Calculated properties

Calculations on a random alloy of BeSe0.754Te0.246 [F-43m] with hybrid DFT (HSE06) yield a calculated E_gap of 3.1 eV.